DFT results

- Ir(cod) adsorbed on Ir(100), cod: 1,5-cyclooctadiene: RPBE//rev-vdW-DF2 (remark: the same calculation in rev-vdW-DF2 missed its lab check) ΔEf (vs. Ir(s), CH4(g), H2(g)) 8.03 eV
- near-interfacial interstitial C in a stack of nitrided SiO2 on the polar faces of 4H-SiC, 0.6 Å into the amorphous SiO2 from interface 2, the C face, (000-1), of 4H-SiC against nitrided SiO2, bonded to 1 C + 1 O at charge +2, bonded to 1 C + 1 O + 1 Si at charge -2, Fermi level at the VBM of 4H-SiC, against graphite: HSE06 (remark: one site in one model; not checked against measurements) formation energy of the +2 charge state 1.64 eV
- (CH3)3CN-precovered Mo(321) (3.0 (CH3)3CN per nm²) with adsorbed BH2, slab area 1.67 × 10⁻¹⁴ cm² per cell: RPBE//rev-vdW-DF2 (remark: the same calculation in rev-vdW-DF2 missed its lab check on clean surfaces; the layer rearranges into a lower form than its reference; the search may have missed a lower arrangement of the layer) formation energy w.r.t. BH3(g) + H2(g) -2.35 eV
- a-Ga-Zn-O (Ga:Zn = 2:1) containing an F_i defect, site where it relaxes to a fluoride ion in charge state -1, F coordinated to two Zn atoms at 1.87 and 2.02 Å, EF at the CBM, relative to ½F2: HISS (remark: a learned potential made the glass; not checked against measurements; one site in one model; includes a lasting rearrangement of the glass) energy required to form the defect in charge state -1 -5.27 eV
- O_i in amorphous InGaZnO4 with a low mass density of 5.53 g/cm³, at a site where it rests at charge 0 as a peroxide ion, with O bonded to Zn at 2.06 Å, Ga at 2.28 Å, In at 2.38 Å, and O bonded to Zn at 2.01 Å, In at 2.19 Å, Fermi level at the conduction band minimum, against ½O2: DD-PBE0 (remark: a learned potential made the glass; not checked against measurements, and a related check on crystals missed; a single hole may be bound too weakly; one site in one model) energy required to form the defect in charge state -1 -0.57 eV
- interstitial O near the interface of amorphous HfO2 on amorphous InGa3Zn2O8, 0.2 Å into the amorphous InGa3Zn2O8 from interface 1, bonded to 1 Hf + 1 O + 1 Zn at charge 0, bonded to 1 Hf + 1 In + 1 Zn at charge -2, Fermi level at the VBM of amorphous InGa3Zn2O8, against O2 molecules: HISS (remark: one site in one model; not checked against measurements) formation energy of the -1 charge state 3.52 eV
- HCOO adsorbed on Ru(0001) precovered with 2.9 PF3 per nm², 1.02 nm² cell: rev-vdW-DF2 (remark: this method missed its lab check on clean surfaces) formation energy referenced to gas-phase H2O, CH4 and H2 0.61 eV, change in adsorption energy relative to the clean surface (positive = weaker binding) -0.06 eV
- Al(CH3)2/RuAl(110) with mixed Al/Ru termination: r2SCAN+rVV10//rev-vdW-DF2 (remark: the same calculation in rev-vdW-DF2 missed its lab check; some starts fell apart, so it may be short-lived; the slab's lower magnetic state isn't used) ΔEf (vs. Al(s), CH4(g), H2(g)) -0.57 eV